{"formula": "cesium rubidium plutonium bromide Cs₃RbPu₂Br₉", "sg": "C2/m", "xc": "r2SCAN+U", "electrons per atom (filled shells, Cs 5p)": 6.0, "band centre from the Fermi level (filled shells, Cs 5p) [eV]": -10.37, "electrons per atom (filled shells, Rb 4p)": 6.0, "band centre from the Fermi level (filled shells, Rb 4p) [eV]": -12.43, "electrons per atom (filled shells, Pu 6d)": 1.7, "electrons per atom (filled shells, Pu 5f)": 5.6}
{"formula": "calcium aluminum antimonide Ca₆AlSb₂", "sg": "P-62m", "xc": "r2SCAN+rVV10", "electrons per atom (filled shells, Al 3p)": 3.9, "band centre from the Fermi level (filled shells, Al 3p) [eV]": -1.28, "electrons per atom (filled shells, Sb 5s)": 1.8, "band centre from the Fermi level (filled shells, Sb 5s) [eV]": -9.65, "electrons per atom (filled shells, Sb 5p)": 4.9, "band centre from the Fermi level (filled shells, Sb 5p) [eV]": -2.82}
{"formula": "Ba-Rh-Sn compound BaRhSn₃", "sg": "I4mm", "xc": "r2SCAN meta-GGA", "mean interband ε2 from 800 to 2500 nm": 40}
{"formula": "Li-Ag-Ga-Al compound Li₄AgGaAl₂", "sg": "P-4m2", "xc": "r2SCAN meta-GGA", "mean interband ε2 from 800 to 2500 nm": 24}